Computed values

DFT (PBEsol) run on Rb2AuCuSe2 [C2/m], +1% uniaxial strain along [001] finished: energy difference ΔE with respect to the unstrained lattice = 0.414 meV per atom, uniaxial stress (tension positive) = 0.389 GPa
r2SCAN meta-GGA run on GaTaO4 [Cmmm], +2% uniaxial strain parallel to [100] finished: energy difference ΔE with respect to the unstrained lattice = 7.273 meV per atom, uniaxial stress (tension positive) = 10.79 GPa
PBEsol+D3 run on Al2BAs3 [P3m1], biaxial ε∥ = +2%, (0001) plane finished: energy difference ΔE with respect to the unstrained lattice = 7.921 meV per atom, mean in-plane stress σ∥ (positive = tensile) = 3.219 GPa
PET-OMat-S (machine-learned potential) run on In4AsPSb2 [Cm], +1.2% shear deformation between [010] and [100] finished: energy difference ΔE with respect to the unstrained lattice = 0.290 meV per atom, tangential stress = 0.225 GPa